1. YAl (Cmcm), randomly placed Al atoms on Y sites, 6.2 per 100 lattice sites, or 12% of the Y sites: DFT-PBEsol (remark: even the perfect host changes shape in PBEsol, so it may not keep this structure; the lattice partly rebuilt itself on relaxing; a cell changed shape, which a film might not allow) typical Y–Y nearest-neighbor distance 3.43 angstrom, typical distance d(Y–Al) to the closest Al atom 3.00 angstrom, typical Al–Al nearest-neighbor distance 2.69 angstrom